| Compound | Space group | Case | Functional | Remark | log₁₀ K_pair at 100 °C (dilute-limit equilibrium ratio of pair concentration to the product of isolated-solute concentrations, all per host atom) | log₁₀ K_pair at 400 °C (dilute-limit equilibrium ratio of pair concentration to the product of isolated-solute concentrations, all per host atom) |
|---|---|---|---|---|---|---|
| Mo | Im-3m | H-H pair (interstitial H), 108-site supercell | r2SCAN meta-GGA | not checked against measurements; only an order of magnitude, with no vibrational entropy | 0.2 | 0.2 |
| ruthenium | P63/mmc, #194 | defect pair of aluminum and off-center chlorine, each replacing one ruthenium atom,, 96-atom host supercell | RPBE on rescaled r²SCAN geometries | not checked against measurements; may include binding to the vacancy beside Cl; the interaction reaches far, so further shells and periodic images may matter; only an order of magnitude, with no vibrational entropy | 3.7 | 2.5 |